Computed values

AgCsCl$_3$ (I4/mmm, no. 139), substitutional Rb impurity at the Cs site (RbCs), sublattice concentration 1/6
functional: DFT-PBEsol
substitution energy: 0.19 eV

CuHg2GaSe4 (I-42m), Na substituting for Hg, 1 in 8
functional: DFT-PBEsol
substitution energy: -0.80 eV